1. O vacancy with added H near the interface of SiO2 on the polar faces of 4H-SiC, d = 2.6 Å into a-SiO2 from interface 1, 4H-SiC(0001) Si face / a-SiO2: HISS (remark: one site in one model; shallow levels aren't counted; the passivant doesn't stay bonded at the defect) stable charge state q at E_F = E_V (4H-SiC) 1 e, stable charge q for a Fermi energy at the 4H-SiC conduction-band edge -1 e